Crystal	Case	Theory	Peak binding force on the escaping fragment [eV/Å]	Rise of the leaving fragment at the point of greatest force pulling it back [Å]
fluorinated monoclinic HfO₂(-111) surface with 18.3 F atoms per nm²	recoil ejection of HfF from the surface, kick along the outward normal to the group HfF as a whole, which has 3 Hf-O and 4 Hf-F bonds to the surface and whose Hf lies 1.78 Å below the highest atom, 1.31 nm² cell at 0 K, one trajectory after a recoil of 13.84 eV, the departing fragment being the kicked atoms with any ligands that hung on them, less any that have broken away	r2SCAN molecular dynamics	4.63	1.96